Computed values

rMGGAC predicts that LiMgH3 [R-3] has an electron effective mass of 0.52 m0.
r2SCAN gives trigonal RbHgBiBr6 [P312] an electron effective mass of 0.84 m0.
r2SCAN predicts that orthorhombic CsMgZn3As3 [Pmm2] has an electron effective mass of 0.22 m0.
LAK predicts that hexagonal NaSrBi [P-62m] has an electron effective mass of 0.06 m0.
r2SCAN+D3(BJ) predicts that a 2D sheet of trigonal TiP2O6F2 [P-3m1] (3 layers thick) has an electron effective mass of 1.04 m0.
PBEsol gives tetragonal Cu2ZrF8 [I422] an electron effective mass of 2.21 m0.
TM predicts that monoclinic Ca2AgAu3Ge2S4Se4 [P2] has an electron effective mass of 0.33 m0.
PBEsol predicts that monoclinic Sc2Ge2Te5 [Cm] (remark: doubtful) has an electron effective mass of 0.65 m0.